compound  case  functional  remark  stable charge with the Fermi level at the VBM of monolayer MoS2 [e]  stable charge with the Fermi level at the CBM of monolayer MoS2 [e]
interstitially incorporated O close to where an amorphous HfO$_{2}$ film meets a single layer of MoS$_{2}$  0.1 Å into the monolayer MoS2 from interface 2, bonded to 3 Hf at charge +2, bonded to 3 Hf at charge -2  r2SCAN+rVV10  one site in one model; shallow levels aren't counted; includes a wider rearrangement of the stack; the defect moves or rebonds away from this site; a charge that is stable in HSE06 wasn't tried in r2SCAN; its depth differs with its charge  0.00  -2